First-principles data

Task: estimate the PBE result for MgZnGa4O8 [F-43m].
Answer: mean electron mass 0.26 electron masses

Q: What does PBEsol give for BaCaTi2O6 [Amm2] (+2% biaxial strain in the (001) plane)?
A: The computed smallest direct gap is 2.500 eV.

Q: What does MACE-MPA-0 (machine-learned potential) give for Ga2InP2As [P3m1]?
A: The shear modulus (Hill average) is 33.97 GPa, the Young's modulus (Hill average) is 87.32 GPa, the elastic constant C11 is 119.5 GPa, the elastic constant C12 is 44.94 GPa, the elastic constant C13 is 37.88 GPa and the elastic constant C33 is 129.7 GPa.

Q: What does r²SCAN give for cadmium ferrite (CdFe2O4) [I41/amd]?
A: The hole mass (harmonic mean over directions) is 1.194 m_e and the largest spin moment on one atom is 4.063 μB.

Q: What does PBEsol give for hafnium titanate (HfTiO4) [I-4m2] (under 2.5 GPa pressure) (remark: without LO-TO splitting)?
A: The top optical phonon is 697 cm⁻¹.

Q: What does r²SCAN give for FeLi2OF3 [P41]?
A: The largest spin moment on one atom is 4.080 μB.

Q: What does PBEsol give for W2ZrN3 [I4/mmm]?
A: The lowest optical phonon at the zone centre (negative if imaginary) is -104.2 cm⁻¹.

Q: What does MEAM (force field) give for L11 CuPt ((0001)-plane biaxial strain: +1%)?
A: The energy relative to the unstrained cell is 2.612 meV/atom and the mean in-plane stress, positive in tension is 2.941 GPa.